Q: What does r2SCAN+U give for DyCrO4 (I41/amd)?
A: The formation energy is -2.82 eV/atom.

Task: estimate the r²SCAN result for CsRbNiAs2 (Cmcm).
Answer: formation energy -0.54 eV/atom

Q: What does r²SCAN give for Zr$_{6}$Fe$_{14}$Co$_{8}$Zn (F$\bar{4}$3m, cubic)?
A: The formation energy is -0.15 eV/atom.

Task: estimate the PBE result for Mo$_{9}$P (Cmcm, orthorhombic).
Answer: formation energy -0.06 eV/atom

Q: What does r²SCAN give for Sr$_{2}$SnO$_{4}$ (strontium orthostannate) (P4$_{2}$/ncm, tetragonal)?
A: The formation energy is -2.64 eV/atom.

Q: What does r2SCAN+rVV10 give for SrCdHf$_{2}$O$_{6}$ (R3, rhombohedral)?
A: The formation energy is -3.24 eV/atom.

Q: What does r2SCAN+U give for Sr$_{2}$ZnWO$_{6}$ (strontium zinc tungstate) (C2/m, monoclinic) (non-spin-polarized)?
A: The formation energy is -2.70 eV/atom.

Q: What does r²SCAN give for Na5Mn4Fe2Sb6 (P1)?
A: The formation energy is -0.34 eV/atom.